DFT results

Calculations on a parallel bilayer of boron phosphide on MoS2 in AbA Ca stacking (sites lettered from the bottom, anions in capitals, strained to a common lattice) with rev-vdW-DF2 (remark: not checked against measurements) yield a calculated band gap of 0.93 eV.
Calculations on the gas-phase ion-pair formation e⁻ + InMe2(dmae) → InMe(dmae)⁺ + CH3⁻ + e⁻ (dmae: 2-dimethylaminoethoxo) with B2GP-PLYP-D3(BJ)//ωB97X-D3(BJ) (remark: not checked against measurements) yield a thermochemical threshold energy at 0 K of 8.17 eV.
Calculations on tetragonal (P42/nmc) ZrO2 with Ti on 12.5% of the cation sites (stress-free, one quasi-random Zr28Ti4O64 cell) with r2SCAN+rVV10 yield a density of 5.843 g/cm³ and an effective polar phonon frequency of 213 cm-1.
Calculations on a nearest-neighbor Mg_C–Cᵢ pair in cubic diamond (C) (charge -2, atom: C with 3 C at 1.33 to 1.39 Å, bonded to the defect's own C) with PBEsol ΔSCF on r2SCAN geometries (remark: such values missed their lab check) yield a core-level C 1s binding-energy shift (relative to the perfect crystal) of -6.14 eV.
With transition-state theory on HSE06-D3(BJ)//r2SCAN+rVV10, we obtain for the reaction O-TaCl4* + H2O → O-TaCl3(OH)* + HCl (co-reactant's ligand exchange; following O-H* + TaCl5 → O-TaCl4* + HCl; the grafted Ta is bonded to one O and one OH of the surface) on α-cristobalite SiO₂(101) with single silanols (one OH per surface Si) at 4.9 per nm² (surface supercell of 1.63 nm²) (remark: r2SCAN+rVV10 missed its lab check on barriers; a lower path may exist; the products lie above the transition state) a log10 of the rate of crossing the barrier in s⁻¹ (from the gas at 1 Torr, per free site, 300 °C) of 4.9, a log10 of the rate of crossing the barrier in s⁻¹ (from the gas at 1 Torr, per free site, 400 °C) of 4.6, a log10 of the rate constant of crossing the barrier in s⁻¹ (from the adsorbed state, 100 °C) of 1.2, a log10 of the rate constant of crossing the barrier in s⁻¹ (from the adsorbed state, 200 °C) of 3.7, a log10 of the rate constant of crossing the barrier in s⁻¹ (from the adsorbed state, 300 °C) of 5.4 and a log10 of the rate constant of crossing the barrier in s⁻¹ (from the adsorbed state, 400 °C) of 6.5.
Calculations on a free-standing 0.49 nm diameter [111] nanowire of Nb [Im-3m] (3 atoms per repeat) with r2SCAN meta-GGA yield a share of the bulk's bonds lost in the ideal cut (bonds of up to 3.45 Å) of 57 % and a share of undercoordinated atoms in the ideal cut of 100 %.
With r2SCAN meta-GGA, we obtain for a nearest-neighbor Al_Hf–Hᵢ pair in ZrHfO₄ [Pc] (polar orthorhombic phase, Hf and Zr in alternate (001) planes, charge -2, C1 symmetry, atom: the defect's H, with 1 Zr, 5 O and 2 Hf as neighbours) an on-site force constant (stiffest axis, with all other atoms held) of 8.73 eV/Å², an on-site force constant (middle axis, with all other atoms held) of 4.82 eV/Å², an on-site force constant (softest axis, with all other atoms held) of 4.16 eV/Å² and a harmonic zero-point energy with H less that with D of 67 meV.
Calculations on the As_O defect in ZnO (charge +1, spin 1, about C1 symmetry, nucleus: O with 4 Zn at 1.94 to 2.00 Å, 3.2 Å from the atom with the most spin) with HSE06 hybrid DFT yield an isotropic ¹⁷O hyperfine coupling a of -13.6 MHz, an axial ¹⁷O hyperfine coupling b (A∥ = a + 2b) of -5.90 MHz, a quadrupole coupling eQVzz/h of ¹⁷O of -1.17 MHz, a field-gradient asymmetry η of 0.21, a net spin on the atom (in its Voronoi cell) of 0.074 electrons and a net s spin on the atom (in its PAW sphere) of 0.004 electrons.
Calculations on the gas-phase dissociative ionization e⁻ + CH2(SiH3)2 → CH2SiH3⁺ (rearranged) + SiH3 + 2 e⁻ (parent molecule: 1,3-disilapropane) with CCSD(T)//ωB97X-D3(BJ) (remark: not checked against measurements) yield a thermochemical threshold energy at 0 K of 10.70 eV.
With ωB97M-V//ωB97X-D3(BJ), we obtain for the gas-phase dissociative electron attachment e⁻ + W(CO)2(PH3) → W(CO)2⁻ + PH3 (remark: not checked against measurements; spin-contaminated) a thermochemical threshold energy at 0 K of 0.29 eV.
With RPBE on rescaled r2SCAN geometries, we obtain for interstitial N in Al3Sc [Pm-3m] (under 1 bar of N2, if no compound forms) (remark: not checked against measurements) a log10 of the solubility in N atoms per host atom (100 °C) of -2.9, a log10 of the solubility in N atoms per host atom (400 °C) of -3.6 and a log10 of the solubility in N atoms per host atom (800 °C) of -3.9.
Calculations on the gas-phase dissociative ionization e⁻ + Si(NMe2)(OMe)2 → Si(OMe)2⁺ + NMe2 + 2 e⁻ with B2GP-PLYP-D3(BJ)//ωB97X-D3(BJ) (remark: not checked against measurements) yield a thermochemical threshold energy at 0 K of 10.39 eV.
Calculations on the gas-phase reaction RhH(PF3)4 → RhH(PF3)3 + PF3 with a collision-limit estimate on PBE0-D3(BJ) with Lindemann falloff (remark: not checked against measurements) yield a log10 of an upper bound on the rate constant in s⁻¹ (300 °C, in 100 Pa of N2) of 6.5.
Calculations on the gas-phase dissociative ionization e⁻ + In(allyl)Me → In(allyl) + CH3⁺ + 2 e⁻ with PBE0-D3(BJ)//ωB97X-D3(BJ) (remark: not checked against measurements; a structure keeps a stray imaginary mode) yield a thermochemical threshold energy at 0 K of 10.83 eV.
With r2SCAN+rVV10, we obtain for an antiparallel bilayer of SnS2 with its upper layer shifted 5/12 of the cell's long diagonal from AbC CbA stacking (at -2% biaxial strain, sites lettered from the bottom, anions in capitals, AbC AcB is at 1/3) (remark: not checked against measurements) an energy relative to AbC AcB stacking of 8.27 meV per unit cell, an interlayer spacing between the facing atomic planes of 3.175 Å and an electrostatic potential step (vacuum above minus below) of 0.9 mV.
With r2SCAN ΔSCF on r2SCAN+rVV10 geometries, we obtain for a surface O atom (bonded to Ge, and to Hf of the adsorbate; 0.1 Å above the adsorbate-free surface's top heavy atom) beside the adsorbed product of the step O-H* + HfCl4 → O-HfCl3* + HCl on OH- and H-passivated Ge(100)-2×1 (one of each per dimer, OH lining one side of the row and H the other) (adsorbed at a surface density of 0.78 × 10¹⁴ per cm²) (remark: its lab check passed, but had no case like this; the product may have lower forms) a core-level O 1s binding energy (from the vacuum level of the adsorbate-free surface, calibrated to one measured line) of 535.13 eV.
Calculations on the Taᵢ defect in Si₂ON₂ [Cmc2₁] with r2SCAN meta-GGA (remark: the spin is unsure; a lower state may be missing) yield a unpaired electrons (charge +4) of 1, a unpaired electrons (charge +3) of 2, a unpaired electrons (charge 0) of 1, a unpaired electrons (charge -1) of 0.0, a unpaired electrons (charge -2) of 1 and a unpaired electrons (charge -3) of 0.0.
With r2SCAN+rVV10, we obtain for the reaction Mo(NtBu)2(NMe2)2 → Mo(NtBu)(NMe2)2* + NtBu* (Mo(NtBu)2(NMe2)2 = bis(tert-butylimido)bis(dimethylamido)molybdenum) at a full inhibitor layer of 3-hexyne (bound by hexyne → C6H9* + ½ H2; 3.3 per nm²), less one molecule per cell, on bare Mo(110) (1.54 nm² cell) (remark: not checked against measurements; the inhibitors move aside, over an unknown barrier) a reaction energy (from the separated reactants to the adsorbed products) of 0.46 eV.
Calculations on MoO2Cl2 adsorbed on a full inhibitor layer of acetic acid (bound by AcOH + OH* → C2H3O2* + H2O; 3.9 per nm²) on non-crystalline Ta₂O₅ with 4.7 surface OH groups per square nanometer (lateral cell area 1.27 nm², under 10 Pa of gas) with transition-state theory on r2SCAN+rVV10 (remark: not checked against measurements; one patch of a glass that a learned potential made; the slab has a lower form; with estimated vibrations) yield a log10 of the equilibrium fractional coverage by the intact molecule, ignoring reactions (400 °C) of -4.6.
Calculations on *Hf(NH₂)Cl → *Hf(NH₂) + *Cl on the Hf/N-terminated HfN(100) facet with optB88-vdW//rev-vdW-DF2 (remark: the same calculation in rev-vdW-DF2 missed its lab check; the program warned about an electronic state) yield an activation barrier from the adsorbed reactant of 1.10 eV.
Calculations on the C interstitial at the (2 3̄ 5)/(1̄ 0 1̄) asymmetric GB (104°) of NiSi (MnP structure) (site 3 of 147, sorted from most to least stable with an ML potential, 0.79 solute atoms nm⁻²) with LAK + Landauer transport (remark: the same calculation in r2SCAN missed its lab check on pure metals' clean boundaries; may depend on the cell's size; may not be converged) yield a specific resistance added to the clean boundary's of -0.121 fΩ m², a specific resistance of 1.89 fΩ m², a mean electron reflection probability (incident from the (2 -3 5) grain) of 51.2 %, a mean electron reflection probability (incident from the (-1 0 -1) grain) of 54.6 % and a Landauer conductance per area of 0.2802 ×10¹⁵ S/m².
Calculations on rutile TiO₂ with 4 F_O and 1 V_Ti per 8-f.u. cell (lowest arrangement found, stress-free, space group C2/m, the ideal rutile cell's axes a ≤ b, single domain at 0 K and fixed strain) with DFT (PBEsol) (remark: the same calculation in r2SCAN+rVV10 missed its lab check; undoped rutile TiO2 comes out much too soft) yield a permittivity between fields of ±1 MV/cm (along b) of 91.0, a polarization induced by 1 MV/cm (along b) of 7.97 μC/cm² and an energy density stored at 1 MV/cm (along b) of 3.78 J/cm³.
With harmonic transition-state theory on RPBE//rev-vdW-DF2, we obtain for the reaction SiH3F* → SiH2F* + H* on Si-terminated NbSi2(10-12) a log10 of the forward rate constant in s⁻¹ (200 °C) of 13.0, a log10 of the forward rate constant in s⁻¹ (300 °C) of 13.1, a log10 of the forward rate constant in s⁻¹ (400 °C) of 13.1, a log10 of the backward rate constant in s⁻¹ (300 °C, per site at unit coverages) of 9.7 and a log10 of the reaction probability per collision from the gas (300 °C) of -1.0.
Calculations on the gas-phase dissociative ionization e⁻ + SiMe2(CF3) → SiMe2 + CF3⁺ + 2 e⁻ with ωB97M-V//ωB97X-D3(BJ) (remark: not checked against measurements) yield a thermochemical threshold energy at 0 K of 11.55 eV.